Within r2SCAN meta-GGA, the Li<sub>3</sub>Ga<sub>3</sub>N<sub>4</sub>(01-12) surface (R3m) (remark: may be polar) is found to have a surface energy per unit area of 1.23 J m-2.